PBE0-D3(BJ) on r2SCAN+rVV10 geometries predicts that the reaction Si-O + H2 → Si-H + H-O of one molecule with one Si-O bond in amorphous SiOₓ with x = 1.5 (modelled as Si44O66) (at one 1.66 Å bond picked for a low transition state, with the attacked Si bonded to 2 O and 2 Si, and the leaving O to 2 Si at an angle of 147° to the bond) (remark: not checked against measurements; the glass is a bond-switching model) has a pre-reactive complex energy relative to the separated reactants (free molecule and empty glass) of -0.16 eV.

HSE06 on r2SCAN+rVV10 geometries predicts that Ca- and W-codoped o-HfO2 (Pca2₁), Ca at 6.25% and W at 6.25% of the cation sublattice (stress-free, Hf28Ca2W2O64 SQS supercell, one configuration) (remark: not checked against measurements) has a theoretical VBM–CBM gap (counting any defect levels) of 3.94 eV.

r2SCAN on HSE06 geometries predicts that a Sn-vacancy complex (Sn_C–Vac_C) in cubic diamond (C) (charge -1, spin 1/2, about C2h symmetry, nucleus: C with 3 C at 1.51 to 1.52 Å and 1 Sn at 2.09 Å, with the most spin, mean of 4 alike) has a Voronoi spin population of the atom of 0.185 electrons.

ωB97M-V//r2SCAN+rVV10 predicts that OH on the bare surface of amorphous HfO2 (adsorbed as the whole molecule, 0.84 per square nanometre) (remark: not checked against measurements; one small patch, and a learned potential made the glass) has a binding energy to the surface (negative if bound) of -1.71 eV.

r2SCAN on HSE06 geometries gives Ta on Sn's site next to a vacancy of Sn in rutile SnO2 [P42/mnm] (charge -2, spin 1/2, about C1 symmetry, nucleus: Sn with 6 O at 2.05 to 2.08 Å, 3.98 Å from the atom with the most spin) (remark: the isotropic part lacks core polarization) an a_iso(¹¹⁹Sn) of 33.1 MHz and an anisotropic part (A∥ − a)/2 of the ¹¹⁹Sn hyperfine interaction of -0.33 MHz.

harmonic transition-state theory on RPBE//rev-vdW-DF2 predicts that the reaction N2O* → N2* + O* on Rh(111) precovered with 9.9 CO per nm² (1.01 nm² cell) (remark: the saddle is mainly another motion than the bond's breaking) has a log10 of the reverse reaction rate per site in s⁻¹ at unit coverages and 300 °C of -10.4 and a log10 of the probability of reaction per impinging gas molecule at 300 °C, provided the layer does not block it of -18.2.

rev-vdW-DF2 on r2SCAN+rVV10 geometries predicts that 1T-TiS2 monolayer, free-standing, with adjacent upper-face and lower-face S vacancies at minimum separation and one Sc atom (remark: not checked against measurements; the empty opening is metastable; assumes that the spin changes freely; at its deepest site the atom has taken the place of one Ti, which it pushed off) has a through-plane migration barrier across the sheet from the deepest site of 1.17 eV.

r2SCAN+rVV10 gives polar o-HfO2 with 6.25% of the cations replaced by La and 1.56% of the O sites left vacant as compensation (+2% biaxially strained (111) film, disorder represented by a single Hf30La2O63 SQS, concerted polarization flip via Pbcm as the oxygens pass between cations from one side of their plane to the other) (remark: this method missed its lab check; real films switch at far lower fields) an intrinsic coercive field from the maximum slope of the switching path, forward of 19.2 MV/cm and an intrinsic coercive field from the maximum slope of the switching path, backward of 17.7 MV/cm.

r2SCAN+rVV10 predicts that Pt(MeCp)Me3 adsorbed on hydroxylated wurtzite ZnO(0001), with 5.6 bridging OH per nm² (adsorbed as the whole molecule, 0.92 per square nanometre) (remark: partly dissociated, with a bond stretched by over 18%; the slab has an unscreened polarization field; a bond of the surface opens) has an adsorption-induced deformation energy of the surface of 1.75 eV, an E(adsorbate in adsorbed geometry) − E(relaxed free adsorbate) of 2.31 eV, an adsorbate-surface interaction energy relative to the deformed fragments of -5.54 eV and a non-local van der Waals contribution to the adsorption energy of -0.74 eV.

DFT (r2SCAN) predicts that decohesion between adjacent (211) planes in Nb [Im-3m] (interlayer spacing 1.35 Å at the cleavage plane) (remark: r2SCAN probably overstates the clean faces' magnetism) has an unrelaxed E_sep (opening δ = 1.4 Å) of 3.042 J/m^2, an unrelaxed E_sep (opening δ = 1.9 Å) of 3.932 J/m^2, an unrelaxed E_sep (opening δ = 2.6 Å) of 4.670 J/m^2, an unrelaxed E_sep (opening δ = 3.6 Å) of 5.111 J/m^2 and an ideal work of separation (rigid, fully separated) of 5.324 J/m^2.

HSE06-D3//r2SCAN+rVV10 predicts that SiH3(NMe2) adsorbed on Ge(110), with one H on each top Ge atom (coverage 0.74 per nm², intact) (remark: not checked against measurements) has a binding energy to the surface (negative if bound) of -0.44 eV.

HSE06 on r2SCAN geometries predicts that an O atom (neighbours In at 2.09 Å (which has 4 O), In at 2.11 Å (6 O), In at 2.14 Å (5 O); 2.74 Å from the defect) at interstitial H (charge -1; as H on metal; nearest metals In at 1.7 Å, In at 2.0 Å, In at 3.1 Å, In at 3.5 Å and Ga at 3.7 Å) in amorphous In-Ga-Zn-O (In:Ga:Zn = 10:1:1) (remark: such values missed their lab check; a learned potential made the glass; usually not the lowest form at this charge) has a ¹⁷O C_Q of 3.91 MHz and an asymmetry parameter of the nuclear quadrupole interaction of 0.48.

r2SCAN+rVV10 gives an isolated slab with 6 metal-atom layers built from bulk antipolar Pbca HfO2 in the (001) orientation (planes indexed in a 10.0 × 5.2 × 5.0 Å lattice, bare surfaces, 2 gadolinium replacing hafnium and 1 oxygen vacancy per 52 Å² cell, dopants in the middle of the film) (remark: not checked against measurements; includes a rearrangement of a face) a solution energy with chemical potentials set by bixbyite-type Gd2O3 and m-HfO2 of 0.412 eV per Gd and a doping-induced change in vacuum-level offset (absolute value) of 1.14 eV.

RPBE predicts that Ru diffusion along the fcc Cu Σ3[1-10](111) STGB (remark: the same calculation in r2SCAN missed its lab check) has a segregation energy from the energetically most favorable site in bulk copper (negative if exothermic) of 0.01 eV.

PBEsol on HSE06 geometries predicts that the Al-N pair (Al_Hf–N_O) in HfO4Zr [Pc] (polar orthorhombic phase, Hf and Zr in alternate (001) planes, charge -1, spin 1/2, on the O site with 2 Hf and 1 Zr at a mean 2.11 Å, about C1 symmetry, nucleus: O with 1 Al at 1.99 Å, 1 Hf at 2.01 Å and 1 Zr at 2.14 Å, 2.64 Å from the atom with the most spin) (remark: this charge is never the stable one) has an a_iso(¹⁷O) of -7.04 MHz, an anisotropic part b of the ¹⁷O hyperfine interaction (A∥ = a_iso + 2b) of -6.12 MHz and a Voronoi spin population of the atom of 0.037 electrons.

r2SCAN+rVV10 gives the etch step (*O)3SiF + HF(g) + NH3(g) → (*O)2SiF2 + *OH + NH3(g) (HF breaking the Si-O back bond, with NH3 as the proton's relay) on α-quartz SiO2(10-10) with a vicinal silanol density of 7.6 nm⁻² (1.31 nm² slab model) (remark: not checked against measurements; a proton is already shared or passed in the adsorbed state; the reference surface relaxed to a lower form) an E_coads (both molecules before reaction, negative when bound) of -2.10 eV.

LC-ωPBE-D3(BJ)/SMD//B3LYP-D4 predicts that the splitting of the germanium model compound Ge(GeH3)(OH)2-GeH3 at the Ge-Ge bond by the OH⁻ anion in water (microsolvated with 1 extra H2O, 1 mol·L⁻¹ etchant, associative (via adduct)) (remark: this method missed its lab check; with so few waters the separated reactants lie too high, so the etchant seems too reactive) has a G_rel of the reactant complex (RC) at 25 °C, with the infinitely separated reactants set to zero of -7.0 kJ/mol, a ΔG‡(TS1) vs. separated reactants (Ge–O formation + H transfer, 25 °C) of 20.5 kJ/mol, a relative free energy ΔG of the adduct IM1 at 25 °C (separated reactants taken as zero) of 14.2 kJ/mol, a relative Gibbs energy of TS2 (Ge-Ge cleavage, 25 °C, separated reactants = 0) of 43.5 kJ/mol, a relative free energy of the bond-cleaved second intermediate bearing a new group on its center (25 °C, sum of isolated reactants set to zero) of 36.9 kJ/mol and a free energy of the third activated complex (H transfer) relative to the sum of the individual reactant free energies at 25 °C of 58.0 kJ/mol.

ωB97M-V/C-PCM//B3LYP-D4 predicts that HF2⁻-mediated Si–O bond scission in aqueous Si(OH)3-OAl(OH)2(H2O) (a molecular model of aluminum silicate) (microsolvated by 3 extra waters, 1 mol/L etchant, associative route) (remark: this method missed its lab check; the change with temperature is unreliable; the metal has fewer neighbors than in many solids, so may react far more easily than its film; the metal may hold too few waters; forms with a further bridge, which can be much lower, were left out) has a log10 of the pseudo-first-order Eyring rate constant per bond in s⁻¹ at 80 °C and 1 mol/L etchant of 4.4.

DFT (r2SCAN) predicts that the Si-vacancy pair (Si_Ga–Vac_Ga) in wurtzite GaN (charge -2, C1 symmetry, local vibrational mode: the 6th highest of 6 found about its light atoms, in a phonon gap) (remark: its lab check passed, but had no case like this; the defect has a further local mode, which wasn't calculated) has a ²⁸Si→³⁰Si isotope shift of the harmonic frequency for the defect's Si atom of -6.2 cm⁻¹.

hybrid DFT (HSE06) predicts that the vacancy-H pair (Vac_Ga–H_i) in zinc blende GaP [F-43m] (charge 0, spin 1, about C3v symmetry, nucleus: P with 4 Ga at 2.36 to 2.37 Å, 3.9 Å from the atom with the most spin, mean of 3 alike) has a Voronoi spin population of the atom of 0.030 electrons, a local s-channel spin population (PAW-sphere projection) of 0.001 electrons and a PAW-sphere p spin population of the atom of 0.019 electrons.

HISS predicts that interstitial Cl in amorphous InGaZnO4 of low density (5.53 g/cm³) (mean over sites) (remark: a learned potential made the glass; not checked against measurements; a lower hop is often missed; one hop doesn't show how mobile it is) has a smallest single-hop migration energy barrier for Cl at charge -1 of 1.07 eV.

DFT (r2SCAN) predicts that a Ga atom (bonded to 4 O; to 5 O without the defect; 2.13 Å from the defect) at an O vacancy holding one H (charge +1; as H on metal; the missing O was bonded to 3 Ga; nearest metals Ga at 1.9 Å, Ga at 2.0 Å, Ga at 2.1 Å, Ga at 3.0 Å and Ga at 3.5 Å) in amorphous Ga-Zn oxide (Ga:Zn = 5:1) (remark: not checked against measurements; a learned potential made the glass; without the cell's charged background, about 0.2 eV higher per unit of positive charge; with the core hole its sign may differ) has a Ga 1s XPS binding energy shift (initial-state approximation) referenced to the mean of all Ga sites in the defect-free film of 0.31 eV and a defect-induced initial-state shift in the Ga 1s binding energy of the same atom of 0.27 eV.

DFT (r2SCAN) gives an In atom (bonded to 5 O; 2.77 Å from the defect) at interstitial H (charge +1; as a hydroxyl; nearest metals Ga at 2.2 Å, Ga at 2.5 Å, In at 2.7 Å, In at 2.8 Å and Ga at 2.8 Å) in amorphous In-Ga-O with In:Ga = 2:1 (remark: such values missed their lab check, which had only other elements; a learned potential made the glass; the sign means little, as η is near 1) a QCC C_Q for In-115 of -199 MHz and an asymmetry parameter of the nuclear quadrupole interaction of 0.98.

DD-RSH-CAM predicts that a Be-on-Zn substitution (Be_Zn) in TeZn [F-43m] has a nearest-neighbor Be-Te distance (charge state 0) of 2.45 Å and a beryllium displacement from the lattice site in the 0 charge state of 0.03 Å.

DFT (r2SCAN) gives InAlP2 (P-4m2) with 1.56% of the P sites occupied by S (3.4×10²⁰ cm⁻³) (non-SOC calculation, ordered alloy host at its undoped r2SCAN lattice constants, periodic neutral impurity array) (remark: the same calculation in HSE06 missed its lab check) a m*_opt ∥ c (undoped host, rigid bands, same n) of 0.318 m0 and a free-carrier optical mass for light polarized perpendicular to c (rigid-band host, equal electron concentration) of 0.517 m0.

HISS predicts that Ga vacancy (V_Ga) near the heterojunction of pseudomorphic Al0.25Ga0.75N with GaN(0001) (3.5 Å inside Al0.25Ga0.75N, measured from interface 2 with the N-polar (000-1) face of GaN, bonded to 4 N) (remark: one site in one model; shallow levels aren't counted; the defect moves or rebonds away from this site; includes a wider rearrangement of the stack; a broken-symmetry spin state) has a charge state with minimum formation energy at the GaN VBM of 4 e and a q (EF at GaN CBM) of -3 e.

DFT (r2SCAN) predicts that an O atom (bonded to 1 In, 1 Ga and 1 Zn; 3.94 Å from the defect) at an O vacancy holding one H (charge +1; as H on metal; the missing O was bonded to 3 In; nearest metals In at 2.1 Å, In at 2.3 Å, In at 2.5 Å, Zn at 3.4 Å and In at 3.5 Å) in amorphous In-Ga-Zn-O (In:Ga:Zn = 5:1:6) (remark: such values missed their lab check; a learned potential made the glass) has a ¹⁷O C_Q of 2.69 MHz and an asymmetry parameter of the nuclear quadrupole interaction of 0.81.

optB88-vdW//rev-vdW-DF2 gives the reaction MoCl4* + H* → MoCl3* + HCl* on Si-terminated tetragonal MoSi2(112) precovered with 7.3 H per nm² (1.24 nm² cell) (remark: the same calculation in rev-vdW-DF2 missed its lab check on clean surfaces' barriers; the barrier may be too high, as the path starts above the reactants' lowest state; the surface itself rearranges; the layer rearranges into a higher form than its reference, and a lower one may exist; the barrier may be too low, as DFT didn't follow the whole path; only an estimate, as no saddle converged) an activation barrier from reactants adsorbed at infinite separation of 1.50 eV and a change in transition-state energy from the clean surface, with both energies relative to the gas of 1.02 eV.

r2SCAN on HSE06 geometries gives the vacancy-H pair (Vac_B–H_i) in cubic BN (charge +1, spin 3/2, about C3v symmetry, nucleus: B with 4 N at 1.53 to 1.57 Å, 1.53 Å from the atom with the most spin, mean of 6 alike) (remark: a state with opposed spins is lower; not HSE06's ground state) a ¹¹B nuclear quadrupole coupling eQV_zz/h of 0.28 MHz and a Voronoi spin population of the atom of -0.008 electrons.

PW6B95-D3(BJ)//ωB97X-D3(BJ) gives the gas-phase protolysis Hf(N(CH3)2)3Cp + HI → Hf(N(CH3)2)3I + CpH (remark: the same calculation in ωB97M-V missed its lab check on transition metals' reaction enthalpies) a reaction enthalpy ΔHr (298 K) of -25.6 kJ/mol.

DFT (r2SCAN) predicts that an O atom (bonded to 2 In and 2 Ga at 1.87 to 2.41 Å) in amorphous In-Ga-Zn-O (In:Ga:Zn = 2:3:1) (undefected host, quenched structure no. 5) (remark: such values missed their lab check; a learned potential made the glass; the sign means little, as η is near 1) has a ¹⁷O C_Q of 2.69 MHz and an asymmetry parameter of the nuclear quadrupole interaction of 0.98.

PBEsol ΔSCF on r2SCAN+rVV10 geometries predicts that a surface Si atom (bonded to 3 Si, and to O of the adsorbate; 2.0 Å below the adsorbate-free surface's top heavy atom) beside reacted H2O2 (split into 2 × OH (on Si)) on hydrogen-passivated Si(110) surface with one H per outermost Si atom (areal coverage of 0.80 per square nanometer) (remark: other products may be lower) has a Si 2p3/2 binding energy (referenced to the vacuum level of the adsorbate-free surface, calibrated to one measured line) of 104.70 eV and a Si 2p3/2 binding energy shift relative to the substrate peak of 0.67 eV.